| Crystal | Space group | System | Functional | Remark | Result |
|---|---|---|---|---|---|
| Au3 Cu2 Zr3 (10-10) surface | P-62m | 5.9 Å film | SOGGA | - | work function Φ 3.8 eV |
| In2TeSe | P-3m1 | sheet, 2 layers | DFT-LDA | - | electron affinity 5.0 eV |
| Ca1 S5 Sr4 (100) surface | I4/mmm | 4.2 Å film | DFT (PBEsol) | - | surface energy 0.8 J m-2 |
| Co2 Ni5 Pd2 (100) surface | C2/m | 15.4 Å film | r2SCAN meta-GGA | - | work function Φ 4.4 eV |
| Cu1 Ga3 P2 S2 | P-4m2 | - | SOGGA11 | - | V/N 20 Å³/atom |
| C4 Nb3 Ti5 | Cm | - | MS-PBEl | - | DOS within ~0.4 eV of E$_{F}$ 0.621 states/eV per atom |
| Sr3AuIn3Ge2 | P-62m | - | HSE06 hybrid DFT | doubtful: it includes the strain energy of another functional's geometry | ΔH$_{f}$ -0.6 eV atom⁻¹ |
| Ir1 La1 Zn1 (010) surface | Pnma | 8.3 Å film | r2SCAN+SOC | - | work function Φ 3.0 eV |
| Ca1 Ga4 O7 | C2/c | As-for-O substitution (site 3 of 4), 1 in 14 | DFT-LDA | - | M$_{tot}$ per cell 1 μB; largest on-site spin moment 0.773 μB |
| Ir1 Ta4 | I4/m | Co-for-Ir substitution, 1 in 5 | r2SCAN meta-GGA | - | DOS within ~0.4 eV of E$_{F}$ 0.679 states/eV per atom |
| Ag1 Ca4 Mg1 | P4/mmm | - | DFT (PBEsol) | - | DOS within ~0.4 eV of E$_{F}$ 0.902 states/eV per atom |
| InTeS | Cmcm | (010) surface, 13.8 Å film | HSE06 hybrid DFT | - | calculated band-gap energy 0.0 eV |
| I5 In1 Tl4 | - | thin film exposing the (010) face, about 10 Å thick | HISS | - | calculated band-gap energy 2.6 eV |
| Y2Pd5Si2 | P4/mmm | Sn substituting for Si, 1 in 8 | DFT (PBEsol) | - | DOS within ~0.4 eV of E$_{F}$ 0.354 states/eV per atom |
| Mn1 S6 Te2 | C2/m | 2D form, 2 layers | DFT-LDA | - | ionisation energy 5.8 eV |
| BaSrCuGe | R3m | - | PET-OMAD-S (machine-learned potential) | - | ΔH$_{f}$ -0.4 eV atom⁻¹ |